{"compound": "VIrPt2", "space_group": "P4/mmm", "method": "r²SCAN", "bulk modulus [GPa]": 283}
{"compound": "Li-Eu-Pb-Sn compound Li5EuPbSn", "space_group": "P4/mmm, No. 123", "method": "r²SCAN", "bulk modulus [GPa]": 31}
{"compound": "NaLiN6", "space_group": "C2/m, No. 12", "method": "r²SCAN", "bulk modulus [GPa]": 32}
{"compound": "W3B2", "space_group": "P4/mbm", "method": "GGA-PBE", "bulk modulus [GPa]": 332}
{"compound": "Nb-W-Mn compound NbW8Mn", "space_group": "R3m, No. 160", "system": "spin-unpolarized", "method": "r²SCAN", "bulk modulus [GPa]": 297}
{"compound": "half-Heusler FeTaSb", "space_group": "F-43m, No. 216", "method": "r2SCAN+rVV10", "bulk modulus [GPa]": 195}
{"compound": "Sc-Pt-In compound Sc2Pt3In", "space_group": "P-3m1, No. 164", "method": "r²SCAN", "bulk modulus [GPa]": 147}
{"compound": "Mg-Ti-Pd compound MgTi4Pd3", "space_group": "P4/mmm, No. 123", "method": "r²SCAN", "bulk modulus [GPa]": 121}
{"compound": "Ti3C2O2", "space_group": "R-3m", "method": "r2SCAN+rVV10", "bulk modulus [GPa]": 113}
{"compound": "TiV2B2", "space_group": "Pmc21", "method": "r²SCAN", "bulk modulus [GPa]": 237}
{"compound": "Th3HgN (thorium mercury nitride)", "space_group": "Pm-3m, No. 221", "method": "r²SCAN", "bulk modulus [GPa]": 101}
{"compound": "Mg5Be2B12 (magnesium beryllium boride)", "space_group": "R-3m, No. 166", "method": "GGA-PBE", "bulk modulus [GPa]": 147}